{"formula": "Al2As3Ga", "sg": "P3m1, trigonal", "xc": "DFT-PBEsol", "lowest optical phonon at the zone centre (negative if imaginary) [cm⁻¹]": 60.22, "mean lattice thermal conductivity at 300 K [W/(m K)]": 37.28, "lattice thermal conductivity across the c axis at 300 K [W/(m K)]": 40.22, "lattice thermal conductivity along the c axis at 300 K [W/(m K)]": 31.41, "mean lattice thermal conductivity at 300 K with a single isotope of each element [W/(m K)]": 37.62}
{"formula": "C3MoW2", "sg": "P-6m2, hexagonal", "xc": "SevenNet-0 (machine-learned potential)", "bulk modulus [GPa]": 382}
{"formula": "Ga2PAs", "sg": "P-4m2", "xc": "DFT-PBEsol", "density [g/cm³]": 4.773, "mean distance to the nearest neighbour [Å]": 2.394, "lattice constant a [Å]": 3.924, "lattice constant c [Å]": 11.09, "mean distance from the Ga site to its 4 nearest neighbours [Å]": 2.402}
{"formula": "CNV2", "sg": "P3m1, trigonal", "case": "keeping the Nb2CN lattice", "xc": "DFT-r2SCAN", "net magnetic moment [μB per atom]": 0.75}